Compound, Symmetry, Case, Functional, Remark, Mean electron effective mass [m_e]
Cd2GeN4Si, I-42m, "+3% biaxial strain parallel to (001), zero out-of-plane strain", PBEsol, doubtful: the gap is so narrow that the bands may be inverted, 0.09
trigonal Se, P3121, -, rev-vdW-DF2, doubtful: it relaxed to a cell whose proportions differ from the given one's by over 8%, 0.10